cubic CeO2(111)/trigonal Ge2Sb2Te5(0001) interface by r2SCAN+rVV10 -> interfacial work of separation 0.309 J m-2, shortest interfacial contact distance 3.20 Å, potential step due to the interface dipole 0.0554 eV
cubic YP(100)/monoclinic NbTe2(10-1) interface by r2SCAN+rVV10 -> interfacial work of separation 0.327 J m-2, shortest interfacial contact distance 3.16 Å, work function of YP minus that of NbTe2 -1.07 eV
cubic HfO2(111)/hexagonal K3Bi(0001) interface by r2SCAN+rVV10 with HSE06 band edges -> valence band offset ΔEv (positive if lower in K3Bi) -5.10 eV, conduction band offset ΔEc (positive if lower in K3Bi) 0.163 eV
P212121 Ag2SiO3(001) on C2/c SrGa4O7(001) by r2SCAN+rVV10 -> interfacial work of separation 1.76 J m-2, shortest interfacial contact distance 1.83 Å, potential step due to the interface dipole -0.266 eV